Simulation summary

orthorhombic Zn4Ge2O10 (Imm2, orthorhombic), (110) surface plane by r2SCAN meta-GGA → surface energy γ 1.0 J m-2
YMoB3 (P21/m), (10-1) surface by r2SCAN meta-GGA → surface energy γ 2.4 J m-2